Calculated properties

Task: estimate the r2SCAN result for YAg4Zn2 (space group I4/mmm).
Answer: C11 118 GPa, C12 101 GPa, C13 62.0 GPa, C33 173 GPa, C44 19.0 GPa and C66 28.5 GPa

Q: What does r2SCAN+rVV10 give for monoclinic K2CeBr4F2 (space group C2/m, no. 12)?
A: The electron DOS mass mde is 43 m0, the effective density of states in the conduction band at 300 K is 7e+21 cm^-3, the energy difference between the first and second conduction bands is 0.12 eV, the effective hole mass is 1.7 m0, the density-of-states mass md* for holes is 3.2 m0 and the effective density of states for holes at T = 300 K is 1.5e+20 cm^-3.

Q: What does r2SCAN give for Sr2Pt4Ga3Ge (space group P-4m2)?
A: The interband imaginary permittivity ε″ at 3 eV is 6.4 and the interband imaginary permittivity ε″ at 5 eV is 5.1.

Task: estimate the r2SCAN+rVV10 result for monoclinic C7H5Br2O2Re (space group P2_1/m, no. 11).
Answer: average Bader volume of Re 14.1 Å³, average Bader volume of H 5.9 Å³, average Bader volume of C 10.1 Å³, average Bader volume of O 20.1 Å³ and average Bader volume of Br 35.9 Å³

Task: estimate the r2SCAN+SOC result for tetragonal AgHg2BSe4 (space group I-4, no. 82).
Answer: spin-splitting energy ΔE (VB) 8 meV, spin-splitting coefficient αVB 1.2 eV Å, conduction-band spin splitting 9 meV and spin-splitting coefficient α for conduction electrons 1.3 eV Å

Q: What does r2SCAN give for tetragonal Sc2RhPt (space group P4/mmm, no. 123)?
A: The plasma energy is 6.35 eV, the Fermi velocity vF (rms) is 7.50 ×10⁵ m/s, the resistivity–mean free path product (ρλ) is 9.52 ×10⁻¹⁶ Ω m², the ωp,min is 5.62 eV, the ħω_p (max) is 6.68 eV and the ρ × λ (best axis) is 8.59 ×10⁻¹⁶ Ω m².

Task: estimate the r2SCAN result for NaBa2AgO4 (space group P4/mmm).
Answer: Ag–O nearest-neighbor distance 2.02 Å, Na–O nearest-neighbor distance 2.26 Å and Ba–O nearest-neighbor distance 2.82 Å

Task: estimate the r2SCAN result for tetragonal ErRu2Ge2 (space group I4/mmm, no. 139).
Answer: avg. Im ε_inter for λ from 800 to 2500 nm 22

Task: estimate the r2SCAN result for Rh2PdSn2 (space group P4/mbm).
Answer: resistivity–mean free path product along the worst axis 19.6 ×10⁻¹⁶ Ω m²

Q: What does r2SCAN give for orthorhombic YMg3Ga2 (space group Immm, no. 71)?
A: The real dielectric function ε1(633 nm) is -1.2 and the Im(ε) at 633 nm is 28.

Q: What does r2SCAN+U give for monoclinic V6O11F (space group Pm, no. 6)?
A: The net spin moment is 0.39 μB per atom.

Q: What does HSE06 give for orthorhombic CsPuSeF2 (space group Cmcm, no. 63)?
A: The theoretical lowest direct bandgap is 1.09 eV.